transition-state theory on rev-vdW-DF2//r2SCAN+rVV10 (no better than guessing on published processes) run on bare Mo(110) versus AlN(0001), with NH2 on three in four of the top Al atoms and NH3 on the rest, initial uptake of MoCl5 after the inhibitor bis(dimethylamino)dimethylsilane (100 Pa; a layer with a one-molecule gap in each cell wherever it stays), precursor pressure at the surface 10 Pa (remark: this method missed its lab check on sticking probabilities; first steps on ideal surfaces, not a film's selectivity; this approach missed its lab check on selectivity; uptake on AlN may be too low; uptake on Mo(110) is rough) finished: log10 of the uptake rate ratio of Mo(110) to AlN at 250 °C = 4.6, log10 of the uptake rate ratio of Mo(110) to AlN at 400 °C = 4.7, log10 of the uptake rate ratio of Mo(110) to AlN at 550 °C = 4.7